Relaxed structures from a DFT study of an O vacancy near the interface of HfSiO4 on Si(001)

They can include metastable forms and reference structures, such as a clean host or a free molecule. Learned potentials proposed many of the starting structures, and made any amorphous part.

A periodic cell (H4Hf19O87Si123, charge +1, net moment 1 μB), relaxed in r2SCAN:
233
Lattice="10.8885 0 0 0 10.8885 0 -1.2979 0.0441 32.6726" pbc="T T T"
O 1.246 3.994 0.041
O 9.349 1.374 0.068
O 3.708 6.755 0.134
Si 4.95 5.726 0.435
Si 5.781 10.296 0.428
Si 8.168 2.403 0.594
Si 0.154 5.127 0.57
Si 2.61 7.846 0.637
Si 7.522 8.629 0.614
Si 10.455 0.339 0.726
Si 2.299 2.88 0.684
Si 3.884 9.533 1.712
Si 6.583 1.202 1.819
Si 3.925 4.087 1.843
Si 9.317 4.069 1.8
Si 6.545 6.851 1.786
Si 9.268 9.554 1.886
Si 1.129 6.709 2.014
Si 1.103 1.441 2.064
Si 5.255 2.658 3.149
Si 7.932 5.461 3.115
Si 5.16 8.152 3.205
Si 10.624 8.156 3.222
Si 2.539 10.865 3.177
Si 10.624 2.809 3.342
Si 2.565 5.399 3.317
Si 7.945 10.879 3.312
Si 6.601 4.069 4.51
Si 1.15 9.518 4.548
Si 3.863 1.353 4.558
Si 9.285 1.387 4.646
Si 3.87 6.815 4.639
Si 9.255 6.795 4.565
Si 6.537 9.503 4.598
Si 1.141 4.105 4.673
Si 5.251 5.425 5.926
Si -0.207 10.889 5.932
Si 2.496 2.692 5.961
Si 7.923 2.752 5.963
Si 10.635 5.478 5.964
Si 7.903 8.143 5.95
Si 2.48 8.177 5.96
Si 5.199 10.89 5.95
Si 1.129 1.346 7.335
Si 6.558 1.376 7.301
Si 3.861 4.083 7.286
Si 9.288 4.102 7.333
Si 1.105 6.833 7.316
Si 6.57 6.783 7.34
Si 3.837 9.54 7.331
Si 9.292 9.529 7.274
Si 2.484 5.454 8.633
Si 7.927 10.889 8.635
Si -0.241 2.725 8.682
Si 5.209 2.738 8.662
Si 7.932 5.444 8.715
Si -0.253 8.188 8.666
Si 5.196 8.163 8.686
Si 2.481 10.889 8.711
Si 3.863 1.39 10.031
Si 9.253 1.359 10.022
Si 1.142 4.105 10.018
Si 3.809 6.805 10.038
Si 9.29 6.839 10.046
Si 6.58 9.538 10.029
Si 6.546 4.082 10.062
Si 1.099 9.52 10.054
Si 5.223 0.027 11.382
Si 7.883 2.689 11.415
Si 2.526 2.772 11.382
Si -0.218 5.477 11.371
Si 5.176 5.461 11.406
Si 2.453 8.156 11.425
Si 7.921 8.181 11.421
Si -0.284 10.885 11.377
Si 1.13 1.376 12.631
Si 9.275 4.107 12.662
Si 3.859 9.552 12.714
Si 6.52 1.348 12.848
Si 3.859 4.115 12.826
Si 1.099 6.801 12.824
Si 6.523 6.827 12.766
Si 9.261 9.553 12.803
Si -0.208 2.748 13.934
Si 2.47 0.039 14.001
Si 7.884 5.398 14.042
Si 5.19 8.241 14.143
Si 5.18 2.739 14.24
Si 2.496 5.471 14.204
Si -0.293 8.171 14.168
Si 7.878 10.859 14.217
Si 9.341 1.445 15.311
Si 1.072 4.04 15.417
Si 9.112 6.823 15.438
Si 1.176 9.571 15.402
Si 3.687 1.38 15.509
Si 6.626 4.076 15.571
Si 3.876 6.87 15.558
Si 6.536 9.498 15.689
Si -0.099 0.197 16.623
Si -0.48 5.302 16.594
Si 5.646 5.872 16.717
Si 8.371 2.973 16.798
Si 2.748 8.528 16.827
Si 4.908 10.792 16.835
Si 2.03 2.454 16.886
Si 7.336 7.548 16.882
O 9.382 4.2 17.259
O 0.924 1.279 17.404
O 3.855 9.644 17.542
H 10.021 10.326 17.64
O 0.332 6.173 17.7
O 5.356 0.825 18.124
O 8.191 2.066 18.117
H 5.281 5.516 18.111
O 2.064 8.225 18.29
O 2.381 3.013 18.367
O 7.63 7.553 18.502
Hf 0.567 7.191 19.319
O 3.133 0.661 19.621
Si 4.766 1.019 19.612
O 9.889 8.584 19.795
O -0.355 0.484 19.856
Hf 1.492 2.115 19.948
Hf 3.176 9.434 19.875
Hf 8.804 1.764 19.971
O 9.788 5.912 20.022
O -0.153 3.274 20.146
O 4.143 7.755 20.082
O 5.065 2.467 20.237
O 7.477 0.43 20.337
O 4.299 5.068 20.261
O 1.248 9.26 20.337
O 1.922 6.298 20.363
Hf 8.22 7.316 20.363
O 8.291 3.676 20.489
Si -0.255 9.873 20.515
O 5.176 10.554 20.486
Si 9.696 4.414 20.731
Si 3.503 6.403 20.741
Si 4.203 3.635 21.01
O 2.665 3.178 21.081
O 7.569 9.01 21.281
Si 6.592 10.38 21.449
O 6.993 6.269 21.668
O 1.365 0.979 21.889
O 3.147 9.776 22.062
O -0.649 9.942 22.084
O 9.28 1.709 22.151
O 9.959 4.751 22.307
O 3.635 6.62 22.323
O 9.253 7.377 22.368
O 4.865 3.896 22.501
O 5.705 9.253 22.626
Si 2.65 0.321 22.705
O 6.889 0.544 22.698
O 3.842 1.356 22.916
Si 7.963 1.673 23.158
Si 9.625 6.045 23.232
Hf 7.318 8.025 23.199
Hf -0.201 0.446 23.306
Hf 6.47 5.098 23.31
Hf 4.098 8.23 23.35
O 7.147 3.04 23.459
O 5.711 6.987 23.935
O 8.207 5.865 24.043
O 2.05 8.035 24.019
O 1.832 0.042 24.094
Hf 4.697 2.61 24.19
O -0.006 6.23 24.209
O 8.874 1.036 24.393
O 7.838 9.14 24.685
Si 1.315 6.85 24.876
O -0.249 10.064 24.964
O 5.587 1.11 25.119
O 5.6 4.406 25.165
O 2.417 5.687 25.157
O 3.93 9.256 25.249
O 3.103 3.141 25.28
Hf 1.707 9.475 25.7
Hf 8.841 10.356 25.783
Si 2.545 4.4 26.129
O 0.965 7.708 26.208
Si 5.853 1.04 26.687
O 1.064 4.247 26.837
Si 4.481 9.241 26.776
O 7.412 0.651 27.012
O -1.038 1.129 27.035
O 5.669 8.173 27.06
Hf 5.645 4.405 27.163
O 1.314 10.748 27.169
O 5.527 2.48 27.292
O 5.016 10.694 27.344
O 3.547 4.692 27.408
O 9.042 9.191 27.388
O 7.58 4.594 27.656
O 3.166 9.055 27.674
Si 0.28 0.789 27.867
O 1.136 2.072 28.464
O 5.24 6.132 28.61
Si 5.859 7.633 28.604
Hf 8.455 1.065 28.721
Hf 0.562 4.127 28.671
Si 8.52 8.84 28.847
O 9.528 3.112 28.879
Si 8.533 4.447 28.934
O 7.462 7.619 28.922
O -1.081 5.506 29.011
O 3.59 1.168 29.189
O -0.451 0.314 29.273
O 5.126 3.794 29.569
O 5.061 8.554 29.635
Hf 3.754 10.088 29.621
O 8.003 10.194 29.559
Si 2.313 1.933 29.71
O 7.062 2 29.686
Hf 3.678 5.167 29.669
O 1.44 5.803 29.652
O -1.013 8.368 29.73
O 2.339 3.567 29.811
O 1.915 9.822 30.188
O 7.619 4.446 30.27
Si 6.435 3.308 30.394
Hf -0.188 6.675 30.49
Hf 0.076 9.869 30.714
O 4.24 10.563 31.51
O 4.049 5.422 31.55
O 9.514 5.963 31.819
O 0.514 8.126 31.827
O 6.107 3.062 31.948
H 6.667 8.278 31.92
H 1.581 2.18 32.178
O -0.797 10.742 32.173

A periodic cell (H4Hf19O87Si123, charge +1, net moment 1 μB), relaxed in r2SCAN:
233
Lattice="10.8885 0 0 0 10.8885 0 -1.2979 0.0441 32.6726" pbc="T T T"
O 9.266 1.406 0.092
O 3.909 6.918 0.113
Si 0.106 5.279 0.472
Si 4.954 5.721 0.488
Si 2.723 7.948 0.497
Si 8.118 2.468 0.639
Si 5.912 10.44 0.591
Si 2.225 3.023 0.656
Si 7.53 8.678 0.711
Si 10.356 0.38 0.786
Si 3.909 9.644 1.669
Si 9.315 4.168 1.756
Si 6.553 6.866 1.812
Si 3.841 4.176 1.891
Si 1.166 6.84 1.869
Si 6.61 1.321 1.984
Si 1.075 1.52 2.014
Si 9.236 9.621 1.999
Si 2.537 0.069 3.138
Si 7.951 5.515 3.134
Si 5.203 2.765 3.202
Si 5.161 8.231 3.179
Si 10.672 8.218 3.208
Si 10.599 2.882 3.307
Si 2.514 5.532 3.299
Si 7.95 0.069 3.429
Si 6.594 4.152 4.531
Si 1.167 9.602 4.535
Si 3.837 1.418 4.572
Si 1.115 4.189 4.642
Si 3.857 6.91 4.623
Si 9.283 6.859 4.556
Si 6.516 9.552 4.627
Si 9.31 1.481 4.686
Si -0.187 0.071 5.938
Si 2.473 2.775 5.946
Si 5.238 5.513 5.92
Si 7.915 8.195 5.945
Si 5.175 0.06 5.96
Si 7.912 2.824 5.979
Si 10.627 5.534 5.969
Si 2.48 8.258 5.959
Si 1.135 1.417 7.34
Si 6.553 1.429 7.298
Si 3.856 4.151 7.271
Si 9.281 4.166 7.344
Si 6.573 6.846 7.337
Si 1.109 6.891 7.303
Si 3.829 9.601 7.346
Si 9.298 9.589 7.263
Si 7.925 0.049 8.627
Si 5.203 2.795 8.648
Si 2.482 5.51 8.626
Si 2.478 0.063 8.717
Si -0.248 2.78 8.684
Si 7.923 5.5 8.719
Si -0.253 8.24 8.654
Si 5.198 8.219 8.686
Si 3.87 1.443 10.025
Si 9.251 1.402 10.016
Si 1.144 4.154 10.012
Si 3.813 6.85 10.031
Si 9.291 6.89 10.037
Si 1.098 9.566 10.045
Si 6.585 9.585 10.027
Si 6.542 4.127 10.056
Si -0.287 0.033 11.367
Si 5.223 0.071 11.374
Si 7.879 2.728 11.405
Si 2.528 2.813 11.374
Si -0.22 5.522 11.36
Si 5.172 5.499 11.4
Si 2.454 8.197 11.414
Si 7.924 8.222 11.415
Si 1.139 1.401 12.614
Si 9.28 4.141 12.644
Si 3.862 9.587 12.702
Si 6.521 1.384 12.839
Si 3.861 4.148 12.82
Si 1.103 6.835 12.813
Si 6.528 6.858 12.754
Si 9.266 9.586 12.795
Si -0.196 2.777 13.905
Si 2.465 0.058 13.996
Si 7.882 5.418 14.026
Si 5.194 8.272 14.126
Si 5.176 2.764 14.234
Si 2.494 5.496 14.194
Si -0.287 8.199 14.158
Si 7.88 10.891 14.199
Si 9.357 1.472 15.273
Si 1.082 4.046 15.404
Si 9.121 6.837 15.412
Si 1.182 9.584 15.409
Si 3.687 1.393 15.5
Si 3.882 6.891 15.533
Si 6.629 4.092 15.562
Si 6.545 9.524 15.668
Si -0.106 0.216 16.604
Si -0.474 5.307 16.564
Si 5.648 5.894 16.696
Si 8.386 2.981 16.769
Si 7.344 7.564 16.837
Si 2.768 8.532 16.826
Si 4.914 10.802 16.819
Si 2.034 2.458 16.887
O 9.383 4.215 17.243
O 0.915 1.292 17.398
O 3.882 9.64 17.532
O 0.373 6.177 17.643
H 9.984 10.36 17.608
O 5.348 0.848 18.103
O 8.225 2.028 18.058
H 5.282 5.56 18.097
O 2.121 8.196 18.3
O 2.4 2.984 18.377
O 7.646 7.554 18.453
Hf 0.608 7.145 19.292
O 3.133 0.623 19.623
Si 4.764 0.989 19.598
O 9.944 8.53 19.745
O -0.312 0.415 19.843
Hf 8.832 1.692 19.908
Hf 1.507 2.054 19.939
O 9.81 5.842 19.933
Hf 3.209 9.391 19.905
O -0.153 3.196 20.07
O 4.131 7.706 20.199
O 7.498 0.359 20.253
O 5.063 2.424 20.255
O 4.293 5.033 20.29
Hf 8.265 7.259 20.291
O 8.297 3.597 20.407
O 1.913 6.225 20.365
O 1.285 9.197 20.368
O 5.189 10.501 20.427
Si -0.222 9.807 20.509
Si 9.699 4.344 20.639
Si 3.471 6.339 20.821
Si 4.194 3.592 21.016
O 2.657 3.128 21.089
O 7.67 8.962 21.203
Si 6.631 10.299 21.368
O 7.077 6.168 21.597
O 1.338 0.915 21.932
O 9.284 1.625 22.106
O 3.17 9.749 22.097
O -0.643 9.868 22.075
O 9.962 4.66 22.211
O 9.312 7.313 22.277
O 3.551 6.522 22.405
O 4.858 3.858 22.509
O 5.791 9.146 22.464
O 6.875 0.493 22.61
Si 2.613 0.256 22.768
O 3.749 1.352 22.956
Si 7.944 1.617 23.087
Si 9.699 5.975 23.123
Hf 7.39 7.95 23.123
Hf 6.562 5.019 23.248
Hf -0.246 0.393 23.29
Hf 4.199 8.203 23.308
O 7.228 3.029 23.372
O 5.804 6.878 23.817
O 8.307 5.813 23.985
O 0.17 6.156 23.951
Hf 4.541 2.663 24.194
O 2.233 8.007 24.247
O 1.798 10.829 24.159
O 8.801 0.968 24.351
O 7.858 9.018 24.673
Si 1.325 6.78 24.869
O 5.52 1.168 25.017
O 4.658 9.236 24.968
O -0.363 10.069 24.978
O 5.589 4.343 25.183
O 2.351 5.612 25.305
O 2.996 3.083 25.377
Hf 1.494 9.361 25.772
Hf 8.735 10.323 25.762
O 0.658 7.593 26.098
Si 2.456 4.326 26.259
Si 5.794 1.046 26.563
Si 4.585 9.187 26.555
O 7.379 0.795 26.863
O -1.061 1.056 27.004
O 1.014 4.115 27.006
O 3.068 9.016 26.969
Hf 5.555 4.355 27.174
O 5.565 8.039 27.174
O 5.43 2.434 27.273
O 5.128 10.622 27.279
O 3.509 4.628 27.495
O 8.743 9.422 27.586
O 0.899 10.159 27.56
O 7.453 4.62 27.78
Si 0.128 0.564 27.943
O 1.161 1.767 28.39
Hf 8.351 1.055 28.606
O 9.33 2.936 28.842
Hf 0.513 3.895 28.829
Si 5.669 7.697 28.765
Si 8.462 4.353 28.997
O 4.933 6.279 28.98
Si 8.307 8.91 29.045
O -1.09 5.282 29.145
O 7.287 7.649 29.113
O 3.743 1.022 29.241
O -0.768 0.329 29.337
O 5.08 3.751 29.535
Si 2.311 1.559 29.64
O 4.999 8.908 29.601
O 7.494 10.262 29.595
O 6.708 1.736 29.717
O 1.415 5.575 29.664
Hf 3.518 5.017 29.782
Hf 5.31 10.829 29.838
O 2.249 3.193 29.922
O 9.683 8.586 29.926
O 7.587 4.174 30.345
Si 6.296 3.185 30.423
Hf -0.223 6.723 30.493
O 1.579 0.512 30.633
Hf 0.097 10.076 30.821
O 0.834 8.348 31.614
O 4.757 0.043 31.672
O 3.962 5.205 31.652
O 9.319 6.13 31.765
O 5.964 2.97 31.976
H 6.673 8.436 31.985
H 1.589 2.345 32.226
O -1.025 10.637 32.199
O -0.141 4.138 32.619

A periodic cell (H4Hf19O87Si123), relaxed in r2SCAN:
233
Lattice="10.8885 0 0 0 10.8885 0 -1.2979 0.0441 32.6726" pbc="T T T"
O 9.318 1.363 0.033
O 1.297 4.087 0.004
O 3.823 6.803 0.146
Si 0.256 5.287 0.509
Si 8.216 2.458 0.618
Si 4.915 5.658 0.574
Si 2.734 7.925 0.627
Si 5.942 10.465 0.632
Si 10.421 0.283 0.662
Si 2.32 2.972 0.704
Si 7.538 8.67 0.708
Si 9.409 4.156 1.741
Si 3.974 9.611 1.724
Si 6.569 6.842 1.806
Si 6.695 1.329 1.998
Si 1.107 1.436 1.963
Si 3.871 4.125 2.01
Si 1.23 6.798 2.014
Si 9.28 9.596 1.97
Si 7.997 5.486 3.114
Si 2.571 0.035 3.15
Si 5.217 8.2 3.217
Si 10.687 8.196 3.238
Si 5.273 2.724 3.255
Si 10.669 2.829 3.285
Si 8.017 0.037 3.429
Si 2.554 5.478 3.416
Si 3.879 1.371 4.593
Si 6.658 4.133 4.551
Si 9.308 6.823 4.571
Si 6.576 9.528 4.645
Si 1.204 9.573 4.555
Si 9.367 1.454 4.689
Si 1.145 4.116 4.691
Si 3.916 6.882 4.676
Si 5.299 5.484 5.949
Si -0.142 0.046 5.955
Si 5.215 0.02 5.978
Si 2.523 2.72 5.979
Si 7.969 2.792 5.988
Si -0.236 5.491 5.981
Si 2.517 8.229 5.982
Si 7.958 8.163 5.966
Si 6.594 1.4 7.303
Si 3.902 4.118 7.285
Si 1.141 6.853 7.31
Si 9.341 9.56 7.276
Si 1.179 1.376 7.369
Si 9.316 4.135 7.368
Si 6.619 6.82 7.367
Si 3.866 9.57 7.368
Si 7.962 0.02 8.63
Si 2.519 5.478 8.629
Si 2.518 0.027 8.74
Si -0.208 2.748 8.697
Si 5.244 2.762 8.657
Si 7.962 5.47 8.739
Si -0.215 8.207 8.661
Si 5.232 8.186 8.701
Si 3.907 1.415 10.037
Si 9.283 1.373 10.023
Si 1.181 4.127 10.02
Si 3.843 6.818 10.04
Si 6.62 9.56 10.034
Si 6.575 4.098 10.068
Si 9.327 6.864 10.05
Si 1.132 9.53 10.058
Si 5.257 0.043 11.378
Si 7.91 2.698 11.407
Si 2.562 2.785 11.375
Si -0.184 5.495 11.363
Si 5.201 5.472 11.403
Si 2.485 8.164 11.419
Si 7.954 8.196 11.418
Si -0.258 10.891 11.366
Si 1.167 1.375 12.608
Si 9.308 4.117 12.641
Si 3.889 9.561 12.702
Si 6.551 1.358 12.842
Si 3.888 4.122 12.822
Si 1.132 6.808 12.818
Si 6.553 6.838 12.755
Si 9.293 9.561 12.798
Si -0.169 2.751 13.891
Si 2.489 0.034 13.984
Si 7.909 5.397 14.012
Si 5.216 8.249 14.121
Si 5.2 2.736 14.228
Si 2.52 5.471 14.191
Si -0.261 8.175 14.157
Si 7.907 10.866 14.198
Si 9.384 1.453 15.264
Si 1.101 4.024 15.392
Si 9.141 6.815 15.404
Si 1.207 9.567 15.405
Si 3.701 1.37 15.491
Si 6.651 4.073 15.543
Si 3.903 6.87 15.531
Si 6.562 9.506 15.663
Si -0.457 5.28 16.549
Si -0.082 0.201 16.598
Si 8.399 2.965 16.742
Si 5.671 5.869 16.682
Si 7.356 7.546 16.815
Si 2.785 8.511 16.818
Si 4.924 10.782 16.811
Si 2.051 2.444 16.874
O 9.404 4.187 17.235
O 0.932 1.279 17.412
O 3.895 9.62 17.538
O 0.387 6.148 17.637
H 10.007 10.336 17.594
O 8.208 2.015 18.032
O 5.343 0.841 18.094
H 5.313 5.532 18.085
O 2.133 8.173 18.295
O 2.408 2.983 18.363
O 7.641 7.548 18.436
Hf 0.595 7.142 19.269
O 3.114 0.617 19.604
Si 4.743 0.986 19.579
O 9.93 8.528 19.721
O -0.343 0.415 19.815
Hf 8.804 1.688 19.88
Hf 1.479 2.04 19.897
O 9.795 5.841 19.911
Hf 3.195 9.385 19.886
O -0.172 3.193 20.045
O 7.47 0.355 20.231
O 5.035 2.421 20.239
O 4.102 7.704 20.242
O 4.25 5.035 20.291
Hf 8.253 7.259 20.27
O 1.268 9.212 20.337
O 8.28 3.598 20.38
O 1.872 6.228 20.378
O 5.161 10.496 20.412
Si -0.243 9.809 20.483
Si 9.682 4.343 20.614
Si 3.428 6.333 20.842
Si 4.155 3.584 20.997
O 2.622 3.112 21.067
O 7.643 8.96 21.186
Si 6.602 10.295 21.349
O 7.066 6.157 21.557
O 1.293 0.912 21.899
O -0.674 9.863 22.045
O 9.251 1.619 22.071
O 3.135 9.754 22.094
O 9.947 4.663 22.188
O 9.293 7.316 22.261
O 3.496 6.505 22.429
O 5.761 9.144 22.448
O 4.821 3.85 22.49
O 6.836 0.499 22.583
Si 2.554 0.255 22.752
O 3.682 1.356 22.968
Si 7.911 1.62 23.052
Si 9.684 5.977 23.103
Hf 7.364 7.951 23.107
Hf 6.55 5.012 23.199
Hf -0.301 0.395 23.263
O 7.217 3.042 23.311
Hf 4.166 8.201 23.297
O 5.784 6.86 23.773
O 0.154 6.158 23.937
O 8.288 5.813 23.959
O 1.717 10.84 24.134
Hf 4.496 2.674 24.178
O 2.186 8.047 24.243
O 8.758 0.989 24.324
O 7.807 9.057 24.63
Si 1.308 6.794 24.854
O 5.507 1.193 24.985
O 4.679 9.144 24.977
O -0.45 10.082 24.953
O 5.597 4.319 25.135
O 2.361 5.646 25.28
O 3.013 3.133 25.422
Hf 1.364 9.386 25.761
Hf 8.658 10.351 25.764
O 0.632 7.572 26.1
Si 2.492 4.402 26.284
Si 5.783 1.05 26.531
Si 4.506 9.222 26.553
O 7.372 0.882 26.842
O 2.968 9.305 26.902
O 9.778 1.103 26.988
O 1.065 4.198 27.049
Hf 5.553 4.312 27.117
O 5.172 10.609 27.225
O 5.377 2.415 27.271
O 5.241 7.974 27.297
O 3.574 4.747 27.49
O 8.551 9.371 27.522
O 0.694 10.104 27.572
O 7.42 4.694 27.736
Si 0.058 0.588 27.945
O 1.133 1.776 28.322
Hf 8.327 1.177 28.605
O 9.338 3.086 28.819
Hf 0.476 3.966 28.842
Si 8.47 4.517 28.938
Si 5.399 7.849 28.916
O -1.104 5.481 29.009
Si 8.109 8.958 29.013
O 3.752 1.183 29.223
O 7.023 7.76 29.168
O -0.846 0.4 29.337
O 4.59 6.565 29.407
O 5.146 3.924 29.519
O 7.398 10.385 29.532
Si 2.257 1.565 29.593
O 4.83 9.165 29.64
O 6.744 1.91 29.716
O 1.398 5.629 29.704
Hf 5.291 0.135 29.907
O 2.147 3.197 29.923
Hf 3.472 5.034 29.901
O 9.452 8.548 29.86
O 7.633 4.369 30.318
Si 6.357 3.358 30.428
Hf -0.14 6.914 30.353
O 1.589 0.413 30.494
Hf 0.122 9.911 30.64
O 4.759 0.181 31.743
O 3.887 5.022 31.781
O -1.246 6.213 31.821
O 0.745 8.302 31.808
O 6.075 3.071 31.977
H 6.667 8.437 31.975
O -1.005 10.496 32.097
H 1.733 2.327 32.275

A periodic cell (H4Hf19O87Si123, charge +1, net moment 1 μB), relaxed in r2SCAN:
233
Lattice="10.8885 0 0 0 10.8885 0 -1.2979 0.0441 32.6726" pbc="T T T"
O 1.312 4.081 0.03
O 9.349 1.355 0.057
O 3.732 6.973 0.168
Si 0.28 5.291 0.488
Si 4.843 5.808 0.465
Si 8.226 2.442 0.617
Si 5.955 10.455 0.632
Si 10.42 0.27 0.717
Si 2.351 2.977 0.71
Si 2.723 8.14 0.728
Si 7.561 8.685 0.737
Si 9.404 4.18 1.712
Si 6.541 6.87 1.785
Si 4.035 9.692 1.845
Si 3.901 4.198 1.937
Si 6.694 1.34 1.992
Si 1.127 1.449 1.968
Si 1.202 6.874 1.978
Si 9.267 9.616 2.03
Si 7.982 5.507 3.088
Si 2.574 0.085 3.206
Si 5.276 2.777 3.219
Si 10.67 2.856 3.266
Si 5.252 8.22 3.265
Si 10.677 8.22 3.27
Si 2.561 5.527 3.357
Si 7.995 0.069 3.456
Si 6.658 4.159 4.541
Si 3.889 1.442 4.6
Si 9.288 6.841 4.57
Si 1.203 9.597 4.575
Si 9.368 1.49 4.684
Si 1.151 4.16 4.653
Si 3.908 6.907 4.671
Si 6.587 9.556 4.687
Si 5.293 5.507 5.946
Si -0.147 0.079 5.96
Si 5.214 0.062 5.985
Si 2.518 2.778 5.978
Si 7.967 2.824 5.988
Si -0.236 5.514 5.969
Si 7.964 8.188 5.992
Si 2.519 8.254 5.993
Si 6.597 1.433 7.31
Si 3.9 4.154 7.296
Si 1.135 6.878 7.311
Si 9.346 9.591 7.29
Si 1.176 1.417 7.365
Si 9.318 4.163 7.366
Si 6.609 6.845 7.371
Si 3.865 9.604 7.372
Si 7.959 0.048 8.642
Si 2.514 5.509 8.641
Si 2.511 0.061 8.742
Si -0.212 2.778 8.704
Si 5.242 2.792 8.665
Si 7.959 5.496 8.743
Si -0.213 8.233 8.672
Si 5.228 8.219 8.71
Si 3.904 1.443 10.042
Si 9.28 1.402 10.032
Si 1.176 4.155 10.028
Si 3.837 6.851 10.049
Si 6.615 9.588 10.043
Si 6.572 4.126 10.075
Si 9.323 6.891 10.055
Si 1.13 9.561 10.065
Si -0.263 0.028 11.38
Si 5.251 0.07 11.39
Si 7.905 2.726 11.421
Si 2.557 2.812 11.386
Si -0.191 5.521 11.375
Si 5.195 5.498 11.413
Si 2.48 8.195 11.434
Si 7.95 8.221 11.428
Si 1.162 1.401 12.62
Si 9.303 4.143 12.655
Si 3.885 9.588 12.716
Si 3.882 4.148 12.833
Si 1.124 6.836 12.83
Si 6.547 6.862 12.764
Si 9.287 9.585 12.81
Si 6.544 1.384 12.854
Si -0.176 2.775 13.911
Si 2.483 0.059 14.003
Si 7.901 5.421 14.033
Si 5.21 8.271 14.138
Si 5.191 2.761 14.244
Si 2.511 5.494 14.206
Si -0.271 8.197 14.173
Si 7.898 10.888 14.212
Si 9.375 1.473 15.279
Si 1.092 4.049 15.411
Si 9.132 6.84 15.425
Si 1.197 9.588 15.416
Si 3.695 1.395 15.509
Si 3.895 6.889 15.545
Si 6.641 4.096 15.561
Si 6.555 9.528 15.677
Si -0.092 0.219 16.614
Si -0.468 5.304 16.573
Si 5.66 5.891 16.704
Si 8.389 2.983 16.761
Si 7.345 7.57 16.841
Si 2.772 8.527 16.833
Si 4.914 10.799 16.826
Si 2.041 2.465 16.894
O 9.392 4.208 17.248
O 0.923 1.297 17.417
O 3.884 9.636 17.54
H 9.998 10.352 17.61
O 0.375 6.172 17.656
O 8.202 2.026 18.043
O 5.334 0.853 18.107
H 5.301 5.554 18.105
O 2.115 8.193 18.303
O 2.393 3.004 18.381
O 7.623 7.57 18.459
Hf 0.578 7.164 19.294
O 3.101 0.631 19.611
Si 4.731 1 19.593
O 9.908 8.545 19.743
O -0.358 0.434 19.835
Hf 8.791 1.708 19.899
Hf 1.469 2.061 19.923
O 9.778 5.862 19.932
Hf 3.18 9.4 19.899
O -0.185 3.212 20.063
O 7.454 0.379 20.248
O 5.024 2.438 20.24
O 4.096 7.718 20.228
O 4.238 5.045 20.276
Hf 8.23 7.277 20.299
O 1.247 9.225 20.341
O 8.261 3.618 20.383
O 1.866 6.253 20.392
O 5.149 10.513 20.428
Si -0.261 9.826 20.499
Si 9.663 4.361 20.627
Si 3.429 6.347 20.835
Si 4.148 3.602 20.997
O 2.615 3.13 21.083
O 7.643 8.987 21.209
Si 6.593 10.315 21.366
O 7.023 6.195 21.592
O 1.295 0.927 21.918
O 9.236 1.65 22.093
O 3.114 9.744 22.087
O -0.681 9.887 22.065
O 9.911 4.671 22.204
O 9.268 7.327 22.283
O 3.522 6.509 22.421
O 4.814 3.864 22.487
O 5.754 9.159 22.452
O 6.837 0.512 22.607
Si 2.56 0.253 22.757
O 3.718 1.326 22.942
Si 7.894 1.653 23.071
Si 9.646 5.982 23.122
Hf 7.353 7.979 23.134
Hf 6.494 5.052 23.236
Hf -0.294 0.418 23.276
Hf 4.155 8.218 23.292
O 7.162 3.055 23.355
O 5.765 6.909 23.824
O 8.251 5.825 23.978
O 0.115 6.163 23.952
O 1.723 10.822 24.134
Hf 4.52 2.646 24.16
O 8.757 1.03 24.344
O 2.194 7.989 24.274
O 7.807 9.062 24.679
Si 1.284 6.752 24.877
O 4.621 9.285 24.916
O 5.516 1.181 25.015
O -0.447 10.103 24.975
O 5.501 4.368 25.154
O 2.944 3.032 25.306
O 2.28 5.555 25.296
Hf 8.649 10.414 25.75
Hf 1.382 9.354 25.757
O 0.626 7.547 26.121
Si 2.368 4.238 26.21
Si 4.522 9.271 26.498
Si 5.76 1.104 26.572
O 7.354 0.954 26.872
O 0.913 3.958 26.906
O 2.995 9.277 26.905
O 9.788 0.993 27.054
Hf 5.439 4.378 27.134
O 5.348 8.007 27.105
O 5.27 2.461 27.255
O 5.187 10.621 27.265
O 3.376 4.536 27.481
O 8.517 9.557 27.612
O 0.704 9.963 27.596
O 7.357 4.521 27.684
Si 0.051 0.425 27.995
O 1.119 1.622 28.374
Hf 8.29 0.945 28.652
Hf 0.421 3.75 28.731
Si 5.485 7.65 28.685
O 9.268 2.87 28.84
Si 8.384 4.289 28.885
O 9.701 5.256 28.904
O 4.818 6.188 28.862
O 7.106 7.603 28.988
Si 8.114 8.868 29.017
O 3.696 0.97 29.228
O -0.817 0.223 29.405
O 1.304 5.431 29.526
Si 2.254 1.47 29.64
O 4.989 3.704 29.604
O 4.85 8.848 29.565
O 6.65 1.703 29.705
Hf 3.409 4.934 29.748
O 7.35 10.196 29.672
O 9.477 8.429 29.803
O 2.152 3.107 29.89
Hf 5.226 10.759 29.857
Hf -0.249 6.724 30.142
O 7.532 4.181 30.258
Si 6.264 3.157 30.411
O 1.556 0.423 30.648
O 1.017 8.111 30.642
Hf 0.171 9.88 30.785
O 3.783 5.292 31.613
O -1.171 6.134 31.729
O 4.702 10.9 31.698
O 6.031 2.957 31.985
H 6.703 8.455 32.007
O -1.052 10.385 32.176
H 1.759 2.335 32.278
